Computed values

cubic ScAgZnAl (F-43m); r2SCAN+rVV10; DOS within ~0.2 eV of EF: 0.282 states/eV per atom; Fermi-surface average of vF: 8.472 10⁵ m/s
tetragonal MnCo2Ni (I-4m2); DFT-r2SCAN; DOS within ~0.2 eV of EF: 0.783 states/eV per atom; Fermi-surface average of vF: 3.138 10⁵ m/s; spin polarization P close to the Fermi level: -61.50 %; largest on-site spin moment: 3.525 μB
tetragonal Ta2Ni3 (P4/nmm), +1% biaxial (001) strain at constant perpendicular cell length; DFT-r2SCAN; DOS within ~0.2 eV of EF: 0.445 states/eV per atom; strain energy: 4.059 meV atom⁻¹; average in-plane stress (tensile positive): 4.941 GPa
cubic Cu3AsSe4 (P-43m), under uniaxial strain of -3% in the [001] direction, other dimensions fixed; DFT-PBEsol; DOS within ~0.2 eV of EF: 0.380 states/eV per atom; strain energy: 5.636 meV atom⁻¹; uniaxial tensile stress (negative in compression): -2.847 GPa
tetragonal Nb5MoCo4 (P4/mmm), -1.5% (001) biaxial strain; r2SCAN+rVV10; DOS within ~0.2 eV of EF: 1.141 states/eV per atom
orthorhombic RuPd3Ir2Si3 (Amm2), in the RuPd3Ni2Si3 lattice; DFT-PBEsol; DOS within ~0.2 eV of EF: 0.525 states/eV per atom; Hill-averaged shear modulus GH: 91.01 GPa; Hill-averaged Young's modulus: 250.7 GPa; Poisson's ratio νH in the Hill approximation: 0.377; polycrystalline longitudinal elastic wave velocity vl: 6.001 km s⁻¹; polycrystalline shear wave velocity: 2.666 km s⁻¹
tetragonal Ir8Ga (I4/mmm); DFT-r2SCAN; DOS within ~0.2 eV of EF: 1.070 states/eV per atom
tetragonal La2Pd4Al3Si (P-4m2), +2.4% (100) biaxial strain; optB88-vdW; DOS within ~0.2 eV of EF: 0.640 states/eV per atom
Ga4BN4Sb (R3m); DFT-r2SCAN; DOS within ~0.2 eV of EF: 0.077 states/eV per atom
tetragonal Zr5NiZn4 (P4/mmm), +1.6% biaxial (001) strain at constant perpendicular cell length; DFT-PBEsol (remark: doubtful: the average over energy may be far from the value at the Fermi level itself, and can even change the other way); DOS within ~0.2 eV of EF: 0.773 states/eV per atom
hexagonal Mg4IrPtAl2 (P-6m2), +2% (0001) biaxial strain; SCAN+rVV10; DOS within ~0.2 eV of EF: 0.475 states/eV per atom; average in-plane stress (tensile positive): 4.248 GPa
monoclinic La3Ni4Ga2 (C2/m), +1.6% biaxial (100) strain at constant perpendicular cell length; DFT-r2SCAN (remark: doubtful: the average over energy may be far from the value at the Fermi level itself, and can even change the other way); DOS within ~0.2 eV of EF: 0.762 states/eV per atom